First-principles data

At the r2SCAN+rVV10 level, the band of the C-O stretch of CO bonded to Mo (the lower in wavenumber of 2 such; 4 modes per cell) at the reacting site after the step Mo(CO)6 → Mo(CO)5* + CO on α-cristobalite SiO2(101) with 4.9 single silanols per nm² (1.6 nm² cell) (remark: not checked against measurements; the product may have lower forms) shows an infrared intensity (per cell, field normal to the surface) of 830 km/mol. According to PBEsol, the band of the scissor of SiH2 bonded to C and Si (mixed with the antisymmetric deformation of SiH3 bonded to Si; one mode per cell) at the reacting site after the step Si2H6(g) → Si2H5* + H* (at the two atoms of one dimer (bare Si and bare C)) on clean Si(001)-2×1 (2.4 nm² cell) (remark: not checked against measurements; the product may have lower forms; rough, from few k-points) has an infrared intensity (per cell, summed over both in-plane directions) of 0.5 km/mol.